Calculated properties

crystal; symmetry; case; functional; result
Li2GaAlO4; C222_1; Si(Ga) center, sublattice concentration 1/4; DFT-PBEsol; "computed widest gap in the density of states around EF 3.667 eV; computed E_gap (HOMO-LUMO) 0.000 eV"
In; Fm-3m; Hg substituting for In, 1 in 27; DFT (LDA); substitution energy 0.0 eV
(110) ordered PbS0.5Se0.5 surface; P4/mmm; film thickness 6.0 Å; DFT-PBEsol; electron affinity (EA) 3.1 eV
MgInAlO4; R3m; neutral Cu interstitial, 28-atom cell; DFT-PBEsol; "computed widest gap in the density of states around EF 1.055 eV; computed E_gap (HOMO-LUMO) 0.000 eV"
BiSbSe3; -; Mn(Bi) center in a sheet, with 14.3% manganese; DFT-PBE; "total spin magnetic moment of the cell 4 μB; largest on-site spin moment 3.727 μB"
orthorhombic NiGe; Pnma; (010) surface, 5.2 Å film; DFT-r2SCAN; electron work function 4.6 eV
(100) molybdenum diphosphide surface; C2/m; film thickness 14.9 Å; DFT-PBE; DOS near EF (about ±0.2 eV) 0.354 states/eV per atom
Cs4NaLiGa2Cl12; R3m; -; r²SCAN+D3(BJ); conduction-band effective mass 0.86 m0
Ga6As3PSb2; P1; -; PBEsol+D3; energy relative to the composition-weighted average of Ga3As2Sb and Ga3P2Sb in their Imm2 forms 1.528 meV/atom
ScTaC2; P6_3/mmc; neutral Sc(Ta) center, relative to the pure elements, supercell of 32 atoms; PET-OMAD-S (machine-learned potential); energy of formation 0.8 eV
cubic perovskite strontium titanate; -; neutral Sr(Ti) center, relative to the pure elements, supercell of 35 atoms; PET-OMat-S (machine-learned potential); energy of formation 8.7 eV
BiSb3SeTe5; R3m; N substituting for Se, 1 in 4; PET-OMat-S+D3(BJ) (machine-learned potential); substitution energy 2.3 eV